Computed values

- post-perovskite calcium iridate: r2SCAN nearest-neighbour bond length d(Ir–O) 1.98 angstrom, nearest-neighbour bond length d(Ca–O) 2.32 angstrom
- Ruddlesden-Popper Ba2PbO4 (I4/mmm): r2SCAN nearest-neighbour bond length d(Pb–O) 2.16 angstrom, nearest-neighbour bond length d(Ba–O) 2.56 angstrom
- barium gadolinium niobate (No. 87): r2SCAN nearest-neighbour bond length d(Nb–O) 2.00 angstrom, nearest-neighbour bond length d(Gd–O) 2.28 angstrom, nearest-neighbour bond length d(Ba–O) 2.81 angstrom
- HfTeO5 (No. 15): r2SCAN nearest-neighbour bond length d(Te–O) 1.86 angstrom, nearest-neighbour bond length d(Hf–O) 1.99 angstrom